Calculated properties

At the r2SCAN level, Mn4CrSe8 [R-3m] shows a Mn 3d PDOS per atom integrated over occupied states of 5.3, a DOS-weighted average of E − E_F over occupied Mn 3d states of -3.75 eV, a Cr 3d PDOS per atom integrated over occupied states of 4.7, a DOS-weighted average of E − E_F over occupied Cr 3d states of -2.71 eV, a Se 4p PDOS per atom integrated over occupied states of 4.6 and a DOS-weighted average of E − E_F over occupied Se 4p states of -3.35 eV.

According to r2SCAN, Zr2PdPtAl2 [P-6m2] has a product of resistivity and electron mean free path along the least favourable axis of 22.7 ×10⁻¹⁶ Ω m².